We ran DFT (r2SCAN) on cobalt aluminide (CoAl) (#221) (tensile axis ∥ [111], all other σij = 0) (remark: run without spin, though a magnetic state lies lower at the highest stress) and found that its true stress at 30% tensile strain is 33.2 GPa and its true stress at 32.5% tensile strain is 32.6 GPa.
We ran DFT (r2SCAN) on iron (Fe) (#229) (tensile axis ∥ [111], all other σij = 0) (remark: functionals differ widely for this metal) and found that its true stress at 15% tensile strain is 20.9 GPa, its true stress at 17.5% tensile strain is 22.4 GPa, its true stress at 20% tensile strain is 23.5 GPa and its true stress at 22.5% tensile strain is 24.2 GPa.
We ran DFT (r2SCAN) on aluminum nitride (AlN) (#186) (WZ, [10-10] tension, other σij = 0) and found that its true stress at 1% tensile strain is 3.51 GPa, its true stress at 2.5% tensile strain is 8.71 GPa, its true stress at 5% tensile strain is 17.1 GPa, its true stress at 7.5% tensile strain is 25.0 GPa, its true stress at 10% tensile strain is 32.1 GPa and its true stress at 12.5% tensile strain is 38.3 GPa.
When molybdenum disilicide (MoSi2) (#139) (C11b-type structure, uniaxially strained normal to (100), without Poisson contraction) is calculated with DFT (r2SCAN), the true stress at 1.2% tensile strain is 4.89 GPa, the true stress at 3% tensile strain is 11.6 GPa, the true stress at 6% tensile strain is 21.4 GPa, the true stress at 9% tensile strain is 29.3 GPa, the true stress at 12% tensile strain is 35.7 GPa and the true stress at 15% tensile strain is 40.6 GPa.
When an ordered alloy with Pb on 1 of 16 Si sites in silicon (Si) (#227) (F-43m Si15Pb cell, zero net charge, [111] tensile loading, transverse and shear stresses relaxed) is calculated with DFT-PBEsol, the true stress at 1% tensile strain is 1.56 GPa, the true stress at 2.5% tensile strain is 3.82 GPa, the true stress at 5% tensile strain is 7.39 GPa, the true stress at 7.5% tensile strain is 10.6 GPa, the true stress at 10% tensile strain is 13.4 GPa and the true stress at 12.5% tensile strain is 15.4 GPa.
When iridium (Ir) (#225) (tensile axis ∥ [110], all other σij = 0) is calculated with DFT (r2SCAN), the true stress at 1% tensile strain is 5.81 GPa, the true stress at 2.5% tensile strain is 13.3 GPa, the true stress at 5% tensile strain is 23.0 GPa and the true stress at 7.5% tensile strain is 28.7 GPa.
We ran DFT-PBEsol on cobalt disilicide (CoSi2) (#225) (fluorite phase, relaxed tensile test along [111], constant confining pressure of 4 GPa, σ and ε referenced to the hydrostatically compressed crystal) and found that its true stress at 12.5% tensile strain is 18.0 GPa, its true stress at 15% tensile strain is 22.7 GPa, its true stress at 17.5% tensile strain is 26.7 GPa, its true stress at 20% tensile strain is 30.2 GPa and its true stress at 22.5% tensile strain is 32.9 GPa.
We ran DFT (r2SCAN) on tantalum nitride (TaN) (#225) (tensile axis ∥ [111], all other σij = 0) (remark: in r2SCAN the structure is unstable, or nearly so, even before it's strained) and found that its true stress at 1% tensile strain is 1.25 GPa, its true stress at 2.5% tensile strain is 3.10 GPa, its true stress at 5% tensile strain is 6.54 GPa, its true stress at 7.5% tensile strain is 9.77 GPa, its true stress at 10% tensile strain is 11.9 GPa and its true stress at 12.5% tensile strain is 14.1 GPa.
We ran DFT-PBEsol on NiAl (Pm-3m) (under a constant hydrostatic pressure of 8 GPa, in tension along [100], other stresses relaxed, stress and strain counted from the hydrostatic state) (remark: past the first instability in r2SCAN) and found that its true stress at 55% tensile strain is 50.0 GPa, its true stress at 57.5% tensile strain is 50.8 GPa, its true stress at 60% tensile strain is 51.2 GPa, its true stress at 62.5% tensile strain is 51.2 GPa, its true stress at 65% tensile strain is 51.0 GPa and its true stress at 67.5% tensile strain is 50.3 GPa.
When germanium (Ge) (#227) (uniaxial strain εzz, z ⊥ (100), εxx = εyy = εxy = 0) is calculated with RPBE, the true stress at 18% tensile strain is 11.7 GPa, the true stress at 21% tensile strain is 12.6 GPa, the true stress at 24% tensile strain is 13.3 GPa, the true stress at 27% tensile strain is 13.7 GPa, the true stress at 30% tensile strain is 13.7 GPa and the true stress at 33% tensile strain is 13.8 GPa.
When MoS2 (P63/mmc) (2H polytype, in tension along [2-1-10], other stresses relaxed) is calculated with rev-vdW-DF2 (remark: the structure may change to another form before the highest stress), the true stress at 15% tensile strain is 15.6 GPa, the true stress at 15.3% tensile strain is 15.8 GPa, the true stress at 15.6% tensile strain is 16.1 GPa, the true stress at 15.9% tensile strain is 16.0 GPa, the true stress at 16.2% tensile strain is 16.3 GPa and the true stress at 16.6% tensile strain is 16.3 GPa.
When W (Im-3m) (under a constant hydrostatic pressure of 4 GPa, in tension along [111], other stresses relaxed, stress and strain counted from the hydrostatic state) is calculated with DFT (r2SCAN), the true stress at 30% tensile strain is 43.3 GPa.
We ran DFT (r2SCAN) on copper (Cu) (#225) (tensile axis ∥ [221], all other σij = 0) and found that its true stress at 1% tensile strain is 1.80 GPa, its true stress at 2.5% tensile strain is 4.08 GPa, its true stress at 5% tensile strain is 6.46 GPa, its true stress at 6.2% tensile strain is 6.83 GPa, its true stress at 7.5% tensile strain is 6.63 GPa and its true stress at 10% tensile strain is 3.91 GPa.
We ran DFT (r2SCAN) on aluminum (Al) (#225) (tensile axis ∥ [211], all other σij = 0) (remark: past the first instability in r2SCAN) and found that its true stress at 15% tensile strain is 9.28 GPa, its true stress at 17.5% tensile strain is 9.45 GPa, its true stress at 20% tensile strain is 9.37 GPa and its true stress at 22.5% tensile strain is 9.04 GPa.
We ran r2SCAN+rVV10 on C (P63/mmc) (graphitic structure, in tension along [2-1-10], other stresses relaxed) and found that its true stress at 1% tensile strain is 10.5 GPa, its true stress at 2.5% tensile strain is 25.2 GPa, its true stress at 5% tensile strain is 47.1 GPa, its true stress at 7.5% tensile strain is 66.0 GPa, its true stress at 10% tensile strain is 81.2 GPa and its true stress at 12.5% tensile strain is 93.5 GPa.
We ran RPBE on molybdenum (Mo) (#229) (uniaxial strain εzz, z ⊥ (111), εxx = εyy = εxy = 0) (remark: past the first instability in r2SCAN) and found that its true stress at 33% tensile strain is 40.6 GPa, its true stress at 36% tensile strain is 40.2 GPa, its true stress at 39% tensile strain is 40.1 GPa, its true stress at 42% tensile strain is 40.1 GPa, its true stress at 45% tensile strain is 40.1 GPa and its true stress at 48% tensile strain is 39.8 GPa.
When the Ru-Al compound Ru2Al3 (#139) (Os2Al3 prototype, [100] tensile loading, all other stresses zero) is calculated with RPBE, the true stress at 1% tensile strain is 2.31 GPa, the true stress at 2.5% tensile strain is 5.55 GPa, the true stress at 5% tensile strain is 10.4 GPa, the true stress at 7.5% tensile strain is 14.5 GPa, the true stress at 10% tensile strain is 17.8 GPa and the true stress at 11.2% tensile strain is 18.7 GPa.
When magnesium oxide (MgO) (#225) (tensile axis ∥ [110], all other σij = 0) is calculated with DFT (r2SCAN), the true stress at 15% tensile strain is 30.3 GPa.
When SiO2 (P3121) (α-quartz structure, in uniaxial strain normal to (0001), lateral lattice held) is calculated with RPBE, the true stress at 30% tensile strain is 44.9 GPa, the true stress at 33% tensile strain is 47.9 GPa and the true stress at 36% tensile strain is 50.2 GPa.
When rhodium (Rh) (#225) (tensile axis ∥ [100], all other σij = 0) is calculated with DFT (r2SCAN) (remark: run without spin, though a magnetic state lies lower at the highest stress; past the first instability in r2SCAN), the true stress at 12.5% tensile strain is 30.5 GPa, the true stress at 15% tensile strain is 32.6 GPa, the true stress at 17.5% tensile strain is 33.6 GPa, the true stress at 20% tensile strain is 34.5 GPa, the true stress at 22.5% tensile strain is 35.2 GPa and the true stress at 25% tensile strain is 35.9 GPa.
When tantalum (Ta) (#229) (uniaxial strain εzz, z ⊥ (100), εxx = εyy = εxy = 0) is calculated with DFT (r2SCAN), the true stress at 18% tensile strain is 28.3 GPa.
When purple plague (AuAl2) (#225) (fluorite structure, uniaxial tension along [100], all other stress components relaxed) is calculated with RPBE, the true stress at 15% tensile strain is 8.40 GPa.
When silicon carbide (SiC) (#186) (4H, loaded perpendicular to the (11-20) planes, transverse cell dimensions clamped) is calculated with RPBE, the true stress at 1.2% tensile strain is 5.52 GPa, the true stress at 3% tensile strain is 13.1 GPa, the true stress at 6% tensile strain is 24.0 GPa, the true stress at 9% tensile strain is 32.9 GPa, the true stress at 12% tensile strain is 39.8 GPa and the true stress at 15% tensile strain is 45.1 GPa.
When gallium nitride (GaN) (#186) (hexagonal wurtzite, uniaxial [2-1-10] tension superimposed on a constant hydrostatic tensile preload of 2 GPa, other stresses relaxed, stress and strain zeroed after preloading) is calculated with DFT (r2SCAN), the true stress at 15% tensile strain is 31.6 GPa, the true stress at 17.5% tensile strain is 34.3 GPa, the true stress at 20% tensile strain is 36.2 GPa, the true stress at 22.5% tensile strain is 37.6 GPa, the true stress at 25% tensile strain is 38.3 GPa and the true stress at 27.5% tensile strain is 38.3 GPa.